{"formula": "Lu2Se2ClF", "sg": "Cmcm", "xc": "r2SCAN+D4", "calculated density [g/cm^3]": 6.48, "formation energy ΔEcp relative to the most competing phases [meV atom⁻¹]": 19}